Task: estimate the LAK on r2SCAN geometries result for an In atom (bonded to 5 O; 3.33 Å from the defect) at an O vacancy (charge +2; the missing O was bonded to 2 In, 1 Ga and 1 Zn; nearest metals Zn at 2.0 Å, Ga at 2.5 Å, In at 2.6 Å, In at 2.7 Å and Ga at 2.8 Å) in amorphous In-Ga-Zn oxide (In:Ga:Zn = 2:1:2) (remark: such values missed their lab check, which had only other elements; a learned potential made the glass).
Answer: quadrupole coupling C_Q of ¹¹⁵In 132 MHz

Task: estimate the LAK on r2SCAN geometries result for an In atom (with a share of the trapped electrons; neighbours O at 2.14, 2.16 and 2.18 Å; nearest metal In at 2.96 Å; 3.56 Å from the defect) at interstitial H (charge -1; as a hydroxyl; nearest metals In at 2.5 Å, Zn at 2.7 Å, Zn at 2.7 Å, In at 3.6 Å and Ga at 3.6 Å) in InGaZnO4 (amorphous, low density, 4.75 g/cm³) (remark: such values missed their lab check, which had only other elements; a learned potential made the glass; metals trap two of the electrons, and in HSE06 such forms are almost never as stable as charge +1).
Answer: quadrupole coupling C_Q of ¹¹⁵In -211 MHz and field-gradient asymmetry η 0.66

Task: estimate the LAK on r2SCAN geometries result for an In atom (neighbours O at 2.06, 2.08, 2.08, 2.17 and 2.18 Å; nearest metal In at 3.27 Å; 2.61 Å from the defect) at interstitial H (charge +1; as a hydroxyl; nearest metals In at 2.5 Å, In at 2.6 Å, In at 2.7 Å, Ga at 2.8 Å and Ga at 2.8 Å) in amorphous In-Ga oxide (In:Ga = 1:1) (remark: such values missed their lab check, which had only other elements; a learned potential made the glass; includes a lasting rearrangement of the glass).
Answer: quadrupole coupling C_Q of ¹¹⁵In 178 MHz and field-gradient asymmetry η 0.45

Task: estimate the DFT-r2SCAN result for an In atom (bonded to 6 O at 2.10 to 2.26 Å) in amorphous InZnO_x (In/Zn = 2/1) (pristine, quenched model 5) (remark: such values missed their lab check, which had only other elements; a learned potential made the glass).
Answer: quadrupole coupling C_Q of ¹¹⁵In -174 MHz and field-gradient asymmetry η 0.87